{"compound": "the reaction Cu(CH3N(CH3)CH2C(CH3)O)(dmap)* → Cu(dmap)* + CH3N(CH3)CH2C(CH3)O* on Al/Cu-terminated θ-CuAl2(101)", "system": "dmap: 1-dimethylamino-2-propoxide", "method": "RPBE//rev-vdW-DF2", "remark": "a bond is so stretched that an adsorbate may be little more than its pieces", "forward activation barrier from the adsorbed reactant [eV]": 0.14}